DFT results

V2P2O7 [C2/c, no. 15] / DFT-r2SCAN / shear modulus: 66 GPa / Young's modulus: 168 GPa
MgWO4 (magnesium tungstate) [P-1, no. 2] / r2SCAN+U / shear modulus: 51 GPa / Young's modulus: 135 GPa
LuAlO3 (LuAP) [P63/mmc, no. 194] / DFT-r2SCAN / shear modulus: 99 GPa / Young's modulus: 255 GPa
Pt2P2HS2Cl [Pc, no. 7] / DFT-r2SCAN / shear modulus: 22 GPa / Young's modulus: 53 GPa